Simulation summary

Task: estimate the r2SCAN+rVV10 with HSE06 band edges result for the Rb2HgO2(001)/Ga2Se3(010) heterojunction.
Answer: valence offset (film less substrate) 1.09 eV and conduction offset (film less substrate) 2.43 eV

Q: What does r2SCAN meta-GGA give for a GaOs gate electrode on a-SiO2 (remark: a learned potential made the glass)?
A: The effective work function is 4.05 eV, the work function of the parted electrode is 4.30 eV and the unrelaxed work of separation is 0.129 J/m².

Q: What does r2SCAN+rVV10 give for monolayer TiS3 on TiN(100)?
A: The unrelaxed work of separation is 1.06 J/m², the spacing is 2.82 Å, the work function of the contact is 2.89 eV and the change of vacuum level on adding the sheet is 1.96 eV.

Task: estimate the r2SCAN+rVV10 result for a La2O2S(01-11)/Si(100) junction.
Answer: shortest distance across 1.70 Å and interface dipole -2.35 eV

Q: What does r2SCAN+rVV10 give for a Mg2Ge(111)/ZnGeN2(010) junction?
A: The work of separation is 1.58 J/m², the shortest distance across is 1.98 Å and the interface dipole is -1.63 eV.

Q: What does r2SCAN meta-GGA give for MoFeP (Pnma)?
A: The bulk modulus is 284 GPa.

Q: What does r2SCAN+rVV10 with HSE06 band edges give for In(101)/Ba3P2O8(0001) (remark: this method failed a lab check: a barrier's change between two metals on one substrate)?
A: The electron barrier is 4.19 eV and the hole barrier is 2.86 eV.

Task: estimate the r2SCAN+rVV10 result for R-3m PdCoO2(01-12) on Fm-3m Cu(100), fit 4.
Answer: work of separation 2.32 J/m², shortest distance across 1.91 Å and contact potential 0.430 eV